r2SCAN+SOC gives ZrAuGa (P3m1) a N(E) within ~0.4 eV of E_F of 0.286 states/eV per atom.
DFT (LDA) predicts that TiRh3 (Pm-3m) has a N(E) within ~0.4 eV of E_F of 0.901 states/eV per atom.
DFT-r2SCAN gives Pb replacing Ag (Pb_Ag) in Ag2Ti3 (I4/mmm) (1 in 18) (remark: doubtful: the cells may differ in a second way, such as a distortion that only some of them made, so their differences needn't come from the stated change) a N(E) within ~0.4 eV of E_F of 1.013 states/eV per atom.
OFR2 predicts that Sc replacing Ta (Sc_Ta) in PdMoTa2 (P4/mmm) (1 in 16) has a N(E) within ~0.4 eV of E_F of 0.787 states/eV per atom.